Simulation summary

## WPd2Pt2 in No. 166
r2SCAN meta-GGA results
remark: the magnetic order is undecided
magnetic moment: 0.10 μB per atom

## TiCr4Ge3 in No. 140
DFT-LDA results
average volume per atom: 12.5 Å³/atom

## MnGa4 in No. 229, spin polarization neglected
r2SCAN meta-GGA results
average volume per atom: 16.9 Å³/atom

## PaRu in No. 221
DFT (PBE) results
average volume per atom: 20.0 Å³/atom

## PaAu2Pb in No. 225
r2SCAN meta-GGA results
max. atomic moment: 1.00 Bohr magnetons
saturation magnetic polarisation J_s: 0.00 T
absolute value of the spin polarization at E_F: 0.0 %
magnetic energy difference ΔE = E_other − E_FM (lowest-energy other order): -62 meV per magnetic atom

## B2 LiMg in Pm-3m, (110) surface
r2SCAN+rVV10 results
surface energy σ: 0.77 J/m2

## Si with 1 O and 1 H added and 1 host atom(s) removed (charge state −1, configuration 28529f)
r2SCAN meta-GGA results
ΔE vs. initial structure: -2.54 eV

## LuCl3 in No. 63
r2SCAN+rVV10 results
theoretical density: 5.11 g/cc
E_coh per atom: 4.73 eV/atom
observed: LuCl3 (C2/m): density 3.98 g/cm³ (given as specific gravity)

## CuBeBr3 in No. 17
r2SCAN+rVV10 results
enthalpy of formation: -0.80 eV/atom

## Sr2Pt in No. 62, H interstitial defect (H_i)
r2SCAN meta-GGA results
binding energy E_b of one inserted H atom: 0.44 eV
ΔV on adding one H atom: 4.1 Å3
total magnetic moment of the cell with one extra H atom relative to the pristine cell: 0.00 Bohr magnetons

## SnSe doped to 10^18.93 cm⁻³ with sodium and grown at 345 °C with the anion chemical potential a fraction 1 of the way from the anion-poor to the anion-rich limit
Our DFT code (r2SCAN) results
log10 of the hole concentration in cm⁻³: 19.57
thermal ionisation energy of the acceptor: 0.00104 eV
solute supersaturation Δμ: -0.226 eV

## IrPtSi in Pnma, (111) surface
r2SCAN meta-GGA results
surface energy σ: 2.40 J/m2

## GdOSe in No. 139
r2SCAN meta-GGA results
theoretical density: 7.00 g/cc
E_coh per atom: 5.87 eV/atom

## TlCaI3 in No. 63
r2SCAN+rVV10 results
theoretical density: 4.27 g/cc
energy relative to competing phases: 344 meV atom⁻¹
E_coh per atom: 2.85 eV/atom

## Co23B6 in No. 225
r2SCAN meta-GGA results
theoretical density: 8.45 g/cc
energy relative to competing phases: 34 meV atom⁻¹
E_coh per atom: 5.11 eV/atom
DOS at the Fermi level: 0.78 per eV per atom

## GaAs–GaP alloy (50% GaP) doped with Mg to 10^18.1 cm⁻³, grown at 1000 °C, anion share 0 and a hydrogen partial pressure of 10^−2 bar, with a post-growth anneal at 500 °C
VASP (PBEsol) results
log10 of the hole concentration in cm⁻³: 18.02
log10 of the compensating charge density in cm⁻³: 14.25
solute supersaturation Δμ: -0.359 eV